When CsKSBr3I3 (R3m) is calculated with GGA-PBEsol (remark: doubtful: the cell and its end members may not have kept one structure), the ΔH_mix relative to K2SBr3I3 (R3m) and Cs2SBr3I3 (R3m) is 2.013 meV atom⁻¹.